Computed values

| formula | space group | case | theory | remark | γ$_{surf}$ [J m-2] |
|---|---|---|---|---|---|
| orthorhombic GdRu$_2$B$_2$ | Fddd, no. 70 | (001) facet, 7.3-Å-thick slab | r2SCAN | doubtful: it includes the strain energy of another functional's geometry | 2.2 |
| hexagonal Zr$_6$Ga$_2$Al | P$\bar{6}$2m, no. 189 | (10$\bar{1}$0) facet, 19.5-Å-thick slab | PBEsol | - | 2.0 |
| monoclinic PbSnSTe | P2$_1$/m, no. 11 | (010) facet, 6.5-Å-thick slab | PET-MAD-S 1.6 (machine-learned potential) | - | 0.4 |
| tetragonal YCo$_2$P$_2$ | P4/nmm, no. 129 | (100) facet, 5.8-Å-thick slab | PBEsol | - | 1.8 |
| tetragonal La$_4$HfAs$_5$ | I4, no. 79 | (100) facet, 9.4-Å-thick slab | SevenNet-l3i5 (machine-learned potential) | - | 0.8 |
| tetragonal Zr$_2$FeSi$_2$ | P4/mbm, no. 127 | (100) facet, 6.1-Å-thick slab | BEEF-vdW | doubtful: it includes the strain energy of another functional's geometry | 2.3 |
| tetragonal La$_2$Ni$_2$Ga | P4/mbm, no. 127 | (100) facet, 7.2-Å-thick slab | PET-OMat-S (machine-learned potential) | - | 0.9 |
| cubic MgGa$_{12}$ | Im$\bar{3}$, no. 204 | (001) facet, 3.9-Å-thick slab | PET-OMat-S (machine-learned potential) | - | 0.5 |
| tetragonal CuZrP$_2$ | P4/nmm, no. 129 | (100) facet, 3.6-Å-thick slab | BLYP | doubtful: it includes the strain energy of another functional's geometry | 0.9 |
| monoclinic Zn$_3$SeTe$_2$ | Cc, no. 9 | (010) facet, 18.8-Å-thick slab | PET-OMat-S (machine-learned potential) | - | 0.3 |
| orthorhombic SrZnGa | Imm2, no. 44 | (010) facet, 11.3-Å-thick slab | PET-MAD-S 1.6 (machine-learned potential) | - | 0.8 |
| rhombohedral RhPtCu$_2$ | R3m, no. 160 | (11$\bar{2}$0) facet, 6.6-Å-thick slab | PET-OMAD-S (machine-learned potential) | - | 2.2 |
| B2 YAl | - | (110) facet, 5.0-Å-thick slab | r2SCAN | - | 1.1 |
| monoclinic Ba$_2$In$_2$O$_5$ | C2/m, no. 12 | (001) facet, 17.8-Å-thick slab | HISS | doubtful: it includes the strain energy of another functional's geometry | 1.1 |
| monoclinic Sc$_2$MnFeCGe$_2$ | Cm, no. 8 | (010) facet, 5.5-Å-thick slab | LDA | doubtful: it includes the strain energy of another functional's geometry | 2.5 |
| monoclinic InSnI$_3$ | C2/m, no. 12 | (110) facet, 17.2-Å-thick slab | r2SCAN | - | 0.1 |